Formula & Symmetry & Method & Remark & Total magnetic moment per atom [μ_B/atom] & experiment \\
\hline
HfTaPd$_{6}$ & No. 123 & r2SCAN & - & 0.00 & - \\
columbite-type CdV$_{2}$O$_{6}$ & - & r2SCAN & - & 0.00 & - \\
In3Te2Se2 & C2/m & r²SCAN+rVV10 & - & 0.00 & - \\
Mn$_{3}$Ni$_{7}$Ge$_{2}$ & No. 139 & r2SCAN & - & 1.23 & - \\
SrGa2Al2 & I4/mmm & r2SCAN & - & 0.00 & - \\
Cr$_{4}$ZnGaC$_{2}$ & No. 187 & r2SCAN & the magnetic order is undecided & 0.06 & - \\
SrGe(PO$_{4}$)$_{2}$ & No. 12 & HSE06 & - & 0.00 & - \\
NiRhTeO$_{6}$ & No. 102 & r2SCAN & - & 0.33 & - \\
Rb2PtO2 & Immm & r2SCAN & - & 0.00 & - \\
orthorhombic LaTiO3 & Pnma & r²SCAN+rVV10 & - & 0.00 & LaTiO3 (phase not stated): saturation moment per atom 0.0014 μB (4.2 K, weak ferromagnet) \\
Ho2Ni2Cd3 & Cmmm & r2SCAN & 4f moments left out & 0.00 & - \\
K$_{3}$Se$_{2}$S & No. 189 & r2SCAN & - & 0.00 & - \\
monoclinic GeAs & C2/m & r²SCAN+rVV10 & - & 0.00 & - \\
Cs2LiMnO4 & Cmc21 & r²SCAN+U & the magnetic order is undecided & 0.00 & - \\
NaCaBO$_{3}$ & No. 7 & r2SCAN & - & 0.00 & - \\
Fe$_{7}$Ni$_{3}$ & No. 123 & r2SCAN & - & 2.15 & Fe0.7Ni0.3 (alloy): saturation moment per atom 2.272 μB (2 K, mean moment, mainly bcc with minor fcc before annealing) \\
Sc$_{2}$TeS$_{2}$ & No. 71 & r²SCAN+rVV10 & - & 0.00 & - \\
MnCo$_{5}$Ga$_{6}$ & No. 123 & r2SCAN & - & 0.18 & - \\
TiSn$_{7}$O$_{16}$ & No. 71 & r2SCAN & - & 0.00 & - \\
Ruddlesden-Popper Ba$_{2}$SnO$_{4}$ & No. 139 & r2SCAN & - & 0.00 & - \\
As$_{4}$Te$_{3}$S$_{3}$ & No. 11 & r²SCAN+rVV10 & - & 0.00 & - \\
Y$_{2}$RuOs$_{3}$ & No. 194 & r2SCAN & - & 0.00 & - \\
In$_4$RhNiLu$_3$ & P-6, No. 174 & r²SCAN+rVV10 & - & 0.00 & - \\
Mn2Fe5Al & P4/mmm & r2SCAN & - & 1.36 & - \\
La$_{7}$Rh$_{5}$ & No. 12 & r2SCAN & - & 0.00 & - \\
Mo$_{2}$C & No. 60 & r2SCAN & - & 0.00 & - \\
Zr$_{2}$InN & No. 194 & r2SCAN & - & 0.00 & - \\
Ba$_{2}$InSbSe$_{5}$ & No. 36 & r²SCAN+rVV10 & - & 0.00 & - \\
LiGdTe$_{2}$ & No. 166 & r2SCAN & - & 0.00 & - \\
B2 ScPt & No. 221 & PBEsol & - & 0.00 & - \\
YBiO$_{4}$ & No. 13 & r²SCANh & - & 0.00 & - \\
Fe$_{4}$Pd$_{5}$ & No. 139 & r2SCAN & - & 1.60 & - \\